When Cd2InGaAl2O8 (space group Pm) is calculated with PBE0@PBE, the computed band gap is 3.1 eV.

When GaN (P63mc) is measured, the band gap is 3.3 eV (wurtzite). We ran HSE06@PBE on wurtzite GaN (space group P63mc) and found that its computed band gap is 3.2 eV.

Experimentally, YTaO4 (phase not stated) has an optical gap of 5.1 eV (absorbance spectrum). When yttrium tantalum oxide (YTaO4) (space group C2/c) is calculated with GGA-PBEsol, the computed band gap is 3.6 eV.

When TiSi2O6 (space group C2) (uniaxial strain ∥ [010]: +1.6%) is calculated with HSEsol, the computed band gap is 6.1 eV.

We ran HSE06@PBE on AgMg2GaS4 (space group Pmn21) and found that its computed band gap is 3.4 eV.

When Ge2ZrO6 (space group Immm) is calculated with HSE, the computed band gap is 2.2 eV.

When GeSiO4 (space group Cmmm) is calculated with WC, the computed band gap is 3.0 eV.

When Ge2SnSiN4 (space group I-4) is calculated with GGA-PBE, the computed band gap is 0.0 eV.

In experiments on Li3Bi (Fm-3m), the band gap is 0.7 eV (thermal gap). We ran GW (G0W0@PBE) on cubic Li3Bi and found that its computed band gap is 0.9 eV.

We ran GW (G0W0@PBE) on aluminum indium arsenide (AlIn3As4) (space group P-43m) (shear strain of +4.5% between the [110] and [001] directions) (remark: doubtful: the step to a band edge, which was taken from another method's bands, may not hold here) and found that its computed band gap is 0.0 eV.

We ran HSE06@PBE on aluminum gallium arsenide (AlGa2As3) (space group I-4m2) (at the lattice parameters of AlGa2P3) and found that its computed band gap is 1.8 eV.

When a sheet of BiSbS3 is calculated with GGA-PBE, the computed band gap is 0.7 eV.